DFT results

KNaLa2Sn4O12 (#25) was studied in GGA-PBE, where its theoretical density equals 6.074 g/cc, its average nearest-neighbor distance ⟨d_NN⟩ equals 2.203 Å, its cell length a equals 5.771 Å, its unit-cell edge length b equals 8.262 Å, its lattice constant c equals 5.772 Å and its mean K–neighbor distance (12 nearest neighbors) equals 3.033 Å.
Within DFT-LDA, WIrO4 (I41md) is found to have a density of states within about 0.4 eV of the Fermi energy of 0.444 states/eV per atom.